First-principles data

Within r²SCAN, rhombohedral CsTlI2 [R3m] is found to have an electron effective mass of 0.41 m0. Within r2SCAN+D3(BJ), SiS (silicon monosulfide) [Cmc2$_{1}$] is found to have an average volume per atom of 22.0 Å3/atom. Mg$_{2}$NiCu$_{3}$ [R$\bar{3}$m] was studied in PET-OMat-S (machine-learned potential), where its bulk elastic modulus equals 100 GPa. Within r²SCAN, Ti$_{3}$Ru [Cmcm] is found to have an electronic DOS in a window of about ±0.2 eV centered on the Fermi energy of 0.879 states/eV per atom and a relative total energy (Immm phase taken as zero) of 44.88 meV/atom. Within r²SCAN, InSbTe$_{2}$ [Cm] is found to have an average volume per atom of 34.0 Å3/atom. Within r²SCAN, SrN$_{3}$Br [P2$_{1}$/m] (remark: doubtful) is found to have a directionally averaged hole effective mass (harmonic mean) of 1.196 m0. Within PBEsol, Cd$_{4}$SSe$_{2}$Te [P$\bar{4}$m2] (remark: without LO-TO splitting) is found to have a highest-frequency Γ mode without LO–TO splitting of 250 cm⁻¹. Ta3V2N5 [P-6m2] was studied in PBEsol (remark: without LO-TO splitting), where its highest-frequency Γ mode without LO–TO splitting equals 656 cm⁻¹. CdZn$_{3}$SeTe$_{3}$ [Amm2] was studied in PBEsol, where its lowest zone-centre optic mode frequency (negative when imaginary) equals 36.50 cm⁻¹. Within WC, LiMn2IO6 [R3] (remark: doubtful: it includes the strain energy of another functional's geometry) is found to have an enthalpy of formation of -1.23 eV/atom. Within r²SCAN, RbHS [P21/m] (+1.5% biaxial strain in the (010) plane) (remark: doubtful: two programs disagree under PBEsol) is found to have a static dielectric constant κ of 6.0. Within r²SCAN, YGa$_{4}$N$_{5}$ [I4/m] (on the lattice of ScGa4N5) is found to have an avg. NN distance r$_{NN}$ of 2.005 Å and a mean distance between the yttrium site and the 6 closest atoms of 2.244 Å. In$_{2}$Se$_{5}$ [I4/m] was studied in LDA, where its enthalpy of formation equals -0.32 eV/atom. Within HSE06+D3(BJ), TiMo$_{3}$S$_{6}$Te$_{2}$ [P3m1] (+3% biaxial strain in the (0001) plane, other dimensions held) is found to have an electronic DOS in a window of about ±0.4 eV centered on the Fermi energy of 0.135 states/eV per atom, an energy relative to the unstrained structure of 26.27 meV/atom and a mean biaxial stress (tension positive) of 7.140 GPa. Within PBEsol, ScZnAlO$_{4}$ [R3m] (remark: without LO-TO splitting) is found to have a highest-frequency Γ mode without LO–TO splitting of 693 cm⁻¹. La$_{3}$Bi$_{6}$SbAs$_{2}$ [C2/m] was studied in PBEsol, where its average volume per atom equals 27.9 Å3/atom. Within HSE06, LaTa$_{2}$Ru$_{3}$ [P4/mmm] is found to have a theoretical band-gap energy of 0.00 eV. Within HSE06+D3(BJ), Hf$_{3}$SSe$_{2}$Te$_{3}$ [P3m1] (-3% biaxial strain in the (0001) plane) is found to have an electronic DOS in a window of about ±0.2 eV centered on the Fermi energy of 0.185 states/eV per atom and a mean biaxial stress (tension positive) of -4.173 GPa. Within r²SCAN, CGe$_{4}$Si [P3m1] is found to have a theoretical band-gap energy of 0.00 eV. Ga$_{3}$AlN$_{4}$ [P3m1] was studied in r²SCAN, where its average volume per atom equals 11.2 Å3/atom. Nb$_{4}$CoIr$_{3}$ [I4/mmm] was studied in RPA@r2SCAN, where its enthalpy of formation equals -0.42 eV/atom. Al2NP [Pmc21] (-4.5% uniaxial strain along [010], other dimensions held) was studied in PBEsol, where its theoretical minimum vertical band gap equals 0.841 eV. RhAgCu$_{2}$ [Fm$\bar{3}$m] was studied in PET-MAD-S 1.6 (machine-learned potential), where its lowest zone-centre optic mode frequency (negative when imaginary) equals 156.8 cm⁻¹. Within optPBE-vdW, Cs2RbKCl2F2 [P2/m] is found to have a theoretical band-gap energy of 4.68 eV. Within PBEsol, Ga5As4Bi [Imm2] is found to have an enthalpy of formation of -0.21 eV/atom. MgSe$_{2}$ [Pnnm] was studied in HSE06, where its theoretical minimum vertical band gap equals 2.254 eV. Within DD-r2SCANH, Cs$_{3}$KAu$_{2}$AsP [Pm] is found to have a theoretical minimum vertical band gap of 1.872 eV. Within HSE06, Ti$_{2}$Li [I4/mmm] is found to have a lowest zone-centre optic mode frequency (negative when imaginary) of 127.0 cm⁻¹. Within HSE06, Tl$_{2}$SCl$_{6}$ [Immm] is found to have a theoretical band-gap energy of 2.98 eV. Zr$_{2}$S$_{3}$Te [P3m1] (-1% biaxial strain in the (0001) plane) was studied in r2SCAN+rVV10, where its lowest zone-centre optic mode frequency (negative when imaginary) equals 26.60 cm⁻¹. Within r²SCAN, rhombohedral nickel carbide (+2% uniaxial strain along [11-20], other dimensions held) (remark: without LO-TO splitting) is found to have a highest-frequency Γ mode without LO–TO splitting of 682 cm⁻¹. Zr$_{2}$AuAg [Cmmm] (on the lattice of Zr2AuZn) was studied in HSE03 (remark: without LO-TO splitting), where its highest-frequency Γ mode without LO–TO splitting equals 230 cm⁻¹.